Computed values

Q: What does r²SCAN+rVV10 give for a surface Hf atom (bonded to 5 O, and to Cl of the adsorbate; 1.6 Å below the adsorbate-free surface's top heavy atom) beside intact adsorbed WCl6 on hydroxylated monoclinic HfO₂(-111) surface (2.3 terminal OH/nm², 2.3 bridging OH/nm²) (at a coverage of 0.76/nm²) (remark: at best metastable, as a reacted form is lower; a bond of the surface opens)?
A: The Hf-O bond length (min) is 1.93 Å, the largest bonded Hf–O distance is 2.17 Å and the d(Hf–Cl_ads) is 2.60 Å.